Computed values

crystal & symmetry & case & method & computed electronic band gap [eV] \\
\hline
hexagonal CsScS$_{2}$ & P6$_{3}$/mmc & at 1.5 GPa & LDA (VWN)+SOC & 1.42 \\
tetragonal Li$_{2}$TlGaTe$_{4}$ & I-4 & - & r²SCAN0 & 2.40 \\